Computed values

Task: estimate the HISS+SOC result for the (100) surface of Ag2Sn [I4/mmm] (3.6 Å film).
Answer: calculated VBM–CBM gap 0.00 eV

Task: estimate the HSE06 result for the (100) surface of Ru3Rh [Imm2] (6.7 Å film).
Answer: calculated VBM–CBM gap 0.00 eV

Task: estimate the r2SCAN result for an AuCu5(10-10) slab [P-62m] (11.7 Å film).
Answer: calculated VBM–CBM gap 0.00 eV

Task: estimate the HSE06 result for the (11-20) surface of Ta3W2Mo [P3m1] (9.1 Å film).
Answer: calculated VBM–CBM gap 0.00 eV